1. TlRu(SO$_{4}$)$_{2}$ [R$\bar{3}$]: r2SCAN meta-GGA theoretical band gap 1.0 eV
2. zirconium aluminum tin nitride Zr$_{4}$AlSnN$_{2}$ [P$\bar{6}$m2]: r2SCAN meta-GGA Zr 4d PDOS per atom integrated over occupied states 2.8, occupied Zr 4d band center relative to the Fermi level -2.87 eV, Al 3p PDOS per atom integrated over occupied states 2.2, occupied Al 3p band center relative to the Fermi level -2.40 eV, Sn 5s PDOS per atom integrated over occupied states 1.4, occupied Sn 5s band center relative to the Fermi level -7.98 eV
3. neodymium tetraboride [P4/mbm]: r2SCAN meta-GGA (remark: metallic, and in good metals electrons carry most of the heat) ratio of bulk to shear moduli (K/G) 1.12, longitudinal wave velocity 8.27 km s⁻¹, sound velocity v$_{T}$ (shear mode) 5.27 km s⁻¹, Debye velocity 5.80 km s⁻¹, Debye temperature T$_{D}$ 781 K, minimum lattice thermal conductivity 2.1 W/(m K)
4. orthorhombic OsB2 [Pmmn]: r2SCAN meta-GGA CIE L* 79, redness (a*) -7, b* coordinate in CIELAB colour space 9, C* 12
5. MnInAlS4 [I-4]: r2SCAN meta-GGA VB1–VB2 splitting in the spin channel of the VBM 0.20 eV
6. W$_{5}$O$_{11}$(PO$_{4}$)$_{2}$ [P2$_{1}$]: r2SCAN+U E$_{f}$ -2.3 eV per atom
7. Mg-W-Rh compound Mg$_{2}$WRh$_{3}$ [P4/mmm]: r2SCAN meta-GGA hyperbolic spectral bandwidth Δ(ħω) 0.00 eV, average interband dielectric loss factor ε″ over the 800–2500 nm band 32
8. dysprosium rhenium boride DyReB$_{4}$ [Pbam]: r2SCAN meta-GGA atomic volume 10 Å³/atom
9. Pd5AuBi2 [Pmma]: r2SCAN meta-GGA atomic volume 18 Å³/atom
10. Ni-Pd-Cu compound Ni$_{2}$Pd$_{9}$Cu [P4/mmm]: r2SCAN meta-GGA μ$_{0M}$ 0.32 T, electron spin polarisation at ε$_{F}$ -42 %
11. Ta-Pd-Al compound TaPdAl [I4mm]: r2SCAN meta-GGA hyperbolic spectral bandwidth Δ(ħω) 0.00 eV, average interband dielectric loss factor ε″ over the 800–2500 nm band 29
12. barium niobium sulfide BaNbS$_{3}$ [P6$_{3}$/mmc]: r2SCAN meta-GGA mean atoms-in-molecules (AIM) charge on Ba 1.57 e, mean atoms-in-molecules (AIM) charge on Nb 1.83 e, mean atoms-in-molecules (AIM) charge on S -1.13 e
13. LaNi$_{2}$AsP [P4/nmm]: r2SCAN meta-GGA CIE L* 73, redness (a*) -1, b* coordinate in CIELAB colour space -1, C* 1
14. TaRuSb [F-43m]: HSE06 hybrid DFT theoretical band gap 1.3 eV
15. C$_{14}$H$_{15}$ClN$_{2}$ [P2$_{1}$]: r2SCAN+rVV10 theoretical E$_{g}$ (direct) 3.55 eV
16. Y$_{4}$BiPSe$_{2}$ [P2/m]: r2SCAN+rVV10 wavelength of the dip in R(λ) 740 nm, R at the reflectance dip 22 %
17. lead neptunium oxide PbNp$_{2}$O$_{8}$ [C2/m]: r2SCAN meta-GGA V$_{zz}$ at the Pb nucleus -16.9 ×10²¹ V/m², η$_{Q}$(Pb) 0.09, V$_{zz}$ at the Np nucleus -113 ×10²¹ V/m², η$_{Q}$(Np) 0.96
18. Ca8Pt2In [C2/m]: r2SCAN meta-GGA (remark: metallic, and in good metals electrons carry most of the heat) ratio of bulk to shear moduli (K/G) 3.04, longitudinal wave velocity 3.43 km s⁻¹, sound velocity v$_{T}$ (shear mode) 1.64 km s⁻¹, Debye velocity 1.84 km s⁻¹, Debye temperature T$_{D}$ 175 K, minimum lattice thermal conductivity 0.38 W/(m K)
19. Ni$_{3}$O$_{2}$(BO$_{3}$) [Pbam]: r2SCAN+U electronic DOS at the Fermi energy 0.13 per eV per atom
20. rubidium sodium osmium oxide Rb$_{2}$Na$_{2}$OsO$_{6}$ [C2/m]: r2SCAN meta-GGA convex hull distance ΔE$_{hull}$ 32 meV atom⁻¹, E$_{coh}$ 4.13 eV per atom, D$_{calc}$ 4.67 g/cm³, formation energy per atom including spin-orbit coupling -1.513 eV per atom
21. calcium platinum aluminum germanide Ca$_{2}$Pt$_{4}$Al$_{3}$Ge [P$\bar{4}$m2]: r2SCAN meta-GGA E$_{f}$ -1.0 eV per atom
22. thallium copper indium fluoride Tl$_{2}$CuInF$_{6}$ [Fm$\bar{3}$m]: r2SCAN meta-GGA electron effective mass m$_{n}$* (density of states) 1.7 m_0, CB effective density of states at 300 K 5.7e+19 cm⁻³, gap to the next-higher conduction band 0.97 eV, hole effective mass m$_{p}$* 6.0 m_0, hole density-of-states effective mass 20 m_0, valence-band effective DOS at 300 K 2.2e+21 cm⁻³
23. uranium rhenium boride UReB$_{3}$ [P6$_{3}$/mmc]: r2SCAN meta-GGA elastic stiffness C11 532 GPa, elastic stiffness C12 107 GPa, elastic stiffness C13 112 GPa, elastic stiffness C33 527 GPa, elastic stiffness C44 174 GPa
24. Au-Cu-Ga compound Au$_{2}$CuGa [Amm2]: r2SCAN meta-GGA volume-normalised absorption cross-section of a small spherical particle in water over 400–700 nm 17 μm²/μm³, volume-normalised absorption cross-section of a small spherical particle in water over 700–1350 nm 3.3 μm²/μm³
25. K$_{3}$Np$_{2}$O$_{5}$F$_{2}$ [Cmcm]: r2SCAN+U μ$_{0M}$ 0.055 T
26. Pd4Cu5Ge [P-1]: r2SCAN meta-GGA Pd 4d projected DOS at the Fermi level (states/eV per Pd atom) 0.19, Cu 3d projected DOS at the Fermi level (states/eV per Cu atom) 0.11, Ge 4s projected DOS at the Fermi level (states/eV per Ge atom) 0.081, Ge 4p projected DOS at the Fermi level (states/eV per Ge atom) 0.38
27. Mg-Ir-Sn compound MgIrSn [Pnma]: r2SCAN meta-GGA elastic stiffness C11 179 GPa, elastic stiffness C12 75.7 GPa, elastic stiffness C13 102 GPa, elastic stiffness C22 174 GPa, elastic stiffness C23 38.3 GPa, elastic stiffness C33 117 GPa
28. potassium metagermanate [Cmc2$_{1}$]: r2SCAN meta-GGA V$_{zz}$ at the K nucleus -0.88 ×10²¹ V/m², η$_{Q}$(K) 0.74, unsigned quadrupole coupling constant (QCC) of K 1.28 MHz, maximum potassium nuclear quadrupole resonance (NQR) frequency 0.694 MHz, V$_{zz}$ at the Ge nucleus -12.0 ×10²¹ V/m², η$_{Q}$(Ge) 0.65
29. Mn3O4 [C2/m]: r2SCAN+U nearest-neighbour bond length d(Mn–O) 1.88 Å
30. Sc-Ir-Al compound Sc$_{2}$IrAl$_{3}$ [P6$_{3}$/mmc]: r2SCAN meta-GGA free-carrier plasma frequency 2.16 eV, RMS Fermi velocity 3.62 ×10⁵ m/s, λ × ρ$_{0}$ 40.7 ×10⁻¹⁶ Ω m², minimum plasma frequency 1.69 eV, maximum plasma energy ħω_p 2.87 eV, ρλ product along the best axis 24.5 ×10⁻¹⁶ Ω m²
31. Li2Sc2USe6 [C2/m]: r2SCAN meta-GGA maximum spin moment within an atomic sphere 1.98 μ_B
32. lead uranium selenide PbU$_{2}$Se$_{5}$ [P2$_{1}$/c]: r2SCAN+rVV10 mean atoms-in-molecules (AIM) basin volume for Pb 25.1 Å3, mean atoms-in-molecules (AIM) basin volume for U 20.3 Å3, mean atoms-in-molecules (AIM) basin volume for Se 28.4 Å3